compound; system; theory; remark; ⁷¹Ga NMR quadrupolar coupling parameter C_Q [MHz]
low-density a-InGaZnO₄ (ρ = 5.24 g/cm³); "Ga atom (bonded to 4 O; 3.90 Å from the defect) at an O vacancy (charge +2; the missing O was bonded to 2 In and 1 Zn; nearest metals In at 2.0 Å, In at 2.1 Å, Zn at 2.3 Å, Ga at 3.1 Å and Zn at 3.2 Å)"; HSE06 on r2SCAN geometries; "such values missed their lab check; a learned potential made the glass; includes a lasting rearrangement of the glass"; 25.5